Task: estimate the HSE06 result for mercury telluride (HgTe) [No. 154].
Answer: calculated energy band gap 0.96 eV
When HgTe (zincblende, F-43m) is measured, the band gap is 0.0 eV (298 K, zero-gap, direct).

Q: What does r2SCAN+rVV10 give for calcium oxide (100) on a lanthanum oxyfluoride (100) substrate?
A: The ideal work of separation (W_sep) is 0.789 J m-2, the shortest interatomic distance across the interface is 2.28 Å and the interfacial dipole energy is 0.0635 eV.

Task: estimate the r2SCAN+rVV10 with HSE06 band edges result for P63mc ZnO(10-10) on F-43m SiC(110), fit 3.
Answer: valence band step from the substrate to the film -1.71 eV and conduction band step from the substrate to the film -1.41 eV
Experiment gives the interface of SiC with ZnO a valence band offset of 1.61 eV (in size, film, on 4H-SiC, type-II). Experiment gives the interface of ZnO with SiC (4H) a conduction band offset of 1.5 eV (in size, (0001) face, type II, 8 degree miscut substrate, photoemission).

Q: What does r2SCAN+rVV10 with HSE06 band edges give for Fm-3m Li2S(111) on C2/c SrAl4O7(110), fit 2?
A: The valence band step from the substrate to the film is 1.74 eV and the conduction band step from the substrate to the film is 0.475 eV.

Task: estimate the r2SCAN+rVV10 result for cadmium tin phosphide (110) on an AlInAs2(100) [zincblende (110)] substrate.
Answer: ideal work of separation (W_sep) 1.75 J m-2, shortest interatomic distance across the interface 2.35 Å and interfacial dipole energy -0.0422 eV

Task: estimate the r2SCAN result for the (001) face of MgPd2 intermetallic [No. 139].
Answer: electron work function 4.66 eV

Task: estimate the HSE06 result for indium gallium nitride (In4GaN5) [No. 36].
Answer: smallest vertical energy difference, up to 5 eV, between the electron band and the next band near the conduction band edge in HSE06 2.96 eV

Task: estimate the r2SCAN+rVV10 with HSE06 band edges result for the Ti3Se4(10-10)/magnesium silicide (110) contact (remark: this method failed a lab check: a barrier's change between two metals on one substrate).
Answer: n-type Schottky barrier 0.235 eV and p-type Schottky barrier 0.303 eV

Task: estimate the r2SCAN+rVV10 with HSE06 band edges result for the aluminum(111)/cubic carbon(111) contact, lattice match 4 (remark: this method failed a lab check: a barrier's change between two metals on one substrate).
Answer: n-type Schottky barrier 4.12 eV and p-type Schottky barrier 1.18 eV
In the lab, Al on C (diamond) shows a Schottky barrier for holes of 1.95 eV (p-type).

Q: What does r2SCAN+rVV10 give for lanthanum monosulfide (100) on a PaAs(100) substrate?
A: The ideal work of separation (W_sep) is 2.06 J m-2, the shortest interatomic distance across the interface is 2.86 Å and the contact potential across the interface is -1.22 eV.

Q: What does r2SCAN give for the Ir2Si/germanium(100) contact?
A: The γ_int is 0.576 J m-2.

Task: estimate the r2SCAN+rVV10 result for Pm-3m YB6(110) on P42/mnm GeO2(110).
Answer: shortest interatomic distance across the interface 1.47 Å and interfacial dipole energy -0.00780 eV

Q: What does G0W0 with spin-orbit coupling give for Y2O2(O2) [No. 157]?
A: The calculated energy band gap is 6.28 eV.

Task: estimate the r2SCAN+rVV10 with HSE06 band edges result for Fm-3m Na2O(110) on P-3m1 Cs2PtC2(10-10), fit 2.
Answer: valence band step from the substrate to the film -2.26 eV and conduction band step from the substrate to the film -0.180 eV

Q: What does HSE06 with spin–orbit coupling give for a Ge0.625Si0.375/silicon heterostructure, (001) orientation, at the in-plane lattice constant of Si0.75Ge0.25?
A: The conduction band step from the first layer to the second layer is -0.384 eV, the valence band step from the second layer to the first layer is 0.531 eV, the calculated bandgap of the first layer is 0.814 eV and the calculated bandgap of the second layer is 0.961 eV.

Task: estimate the r2SCAN+rVV10 result for sodium chloride (100) on a lanthanum copper oxysulfide (001) substrate, lattice match 2.
Answer: ideal work of separation (W_sep) 0.729 J m-2, shortest interatomic distance across the interface 2.38 Å and interfacial dipole energy -0.977 eV

Q: What does r2SCAN+rVV10 with HSE06 band edges give for the cadmium telluride (110)/RbLaO2(10-14) interface?
A: The valence band step from the substrate to the film is 0.652 eV and the conduction band step from the substrate to the film is -2.80 eV.

Q: What does r2SCAN give for the (010) face of ZrNi2RuBe2 intermetallic [No. 65] (spin-paired calculation)?
A: The surface energy per unit area is 2.46 J m-2.

Q: What does r2SCAN with HSE06 band edges give for amorphous hafnium oxide with a trinickel aluminide overlayer (remark: a learned potential made the glass; doubtful)?
A: The p-type Schottky barrier is 3.85 eV.

Q: What does r2SCAN give for YHf2Ga9 [P4/mmm]?
A: The work of adhesion to MgO(001) (r2SCAN) is 0.61 J m-2 and the r2SCAN ratio of work of adhesion on MgO(001) to work of cohesion is 0.29.

Q: What does r2SCAN give for scandium gallium carbide (Sc6Ga2C) [No. 225] (remark: the magnetic order is undecided)?
A: The maximum local moment m_max is 0.09 μB, the spontaneous magnetization is 0.07 T, the magnitude of the spin polarization at the Fermi level is 25 % and the ferromagnetic stabilization energy relative to the lowest competing magnetic order is 2 meV per magnetic atom.

Task: estimate the r2SCAN+rVV10 result for strontium bromide (110) on an indium monoselenide (0001) (P6_3/mmc) substrate.
Answer: ideal work of separation (W_sep) 0.191 J m-2, shortest interatomic distance across the interface 3.43 Å and interfacial dipole energy 0.211 eV

Task: estimate the r2SCAN+rVV10 result for lead sulfide (100) on a scandium fluoride (100) substrate.
Answer: ideal work of separation (W_sep) 0.443 J m-2, shortest interatomic distance across the interface 2.44 Å and interfacial dipole energy -2.12 eV

Task: estimate the r2SCAN+rVV10 with HSE06 band edges result for a bilayer with platinum ditelluride on top of palladium disulfide.
Answer: conduction band step from the bottom layer to the top layer 0.0597 eV

Task: estimate the r2SCAN+rVV10 with HSE06 band edges result for the magnesium fluoride (100)/cesium fluoride (100) interface.
Answer: valence band step from the substrate to the film -2.26 eV and conduction band step from the substrate to the film 0.0237 eV

Task: estimate the r2SCAN+rVV10 result for I-42d ZnSiAs2(100) on I41/amd TiO2(112).
Answer: ideal work of separation (W_sep) 0.550 J m-2, shortest interatomic distance across the interface 2.01 Å and interfacial dipole energy -0.637 eV

Task: estimate the a dielectric-dependent hybrid with spin–orbit coupling result for a calcium stannate/silver niobate heterostructure, (001) orientation, at the in-plane lattice constant of LaAl0.5Sc0.5O3 (remark: this method failed a lab check: barrier for electrons).
Answer: conduction band step from the first layer to the second layer -1.30 eV

Q: What does r2SCAN+rVV10 give for PdCoO2(0001) on a BaAg5(11-21) substrate, lattice match 3?
A: The ideal work of separation (W_sep) is 3.04 J m-2, the shortest interatomic distance across the interface is 2.66 Å and the contact potential across the interface is 1.23 eV.

Task: estimate the r2SCAN+rVV10 with HSE06 band edges result for Fm-3m NaI(100) on I4/mmm Ca4P2O(001).
Answer: valence band step from the substrate to the film -1.56 eV and conduction band step from the substrate to the film 0.869 eV

Task: estimate the r2SCAN with HSE06 band edges result for the Ru2Si/silicon(111) contact.
Answer: n-type Schottky barrier 0.660 eV and p-type Schottky barrier 0.459 eV

Task: estimate the r2SCAN+rVV10 result for aluminum(111) on a hafnium oxide (011) (Pbca) substrate.
Answer: shortest interatomic distance across the interface 1.85 Å and interfacial dipole energy 0.918 eV

Q: What does r2SCAN give for the titanium digermanide/InGaP2(001) contact?
A: The γ_int is 0.727 J m-2.